Computed values

r2SCAN+rVV10 run on triclinic Nb3Ir2Se10 [P-1, No. 2] finished: mean atomic volume = 22 Å³/atom
r2SCAN run on monoclinic Pu3NH5 [C2/c, No. 15] finished: energy above the hull (EAH) = 44 meV/atom, cohesive energy (E_coh) = 3.68 eV atom⁻¹, calculated density = 10.63 g/cm3, spin-orbit-corrected formation energy per atom = -0.771 eV atom⁻¹
r2SCAN run on MgHf3In4 [Pmna] finished: Hf-5d N(EF) per eV per Hf atom = 0.97, In-5s N(EF) per eV per In atom = 0.024, In-5p N(EF) per eV per In atom = 0.16
r2SCAN run on tetragonal CaRhSn3 [I4mm, No. 107] finished: average Bader volume per Ca atom = 16.1 Å3, average Bader volume per Rh atom = 24.9 Å3, average Bader volume per Sn atom = 27.9 Å3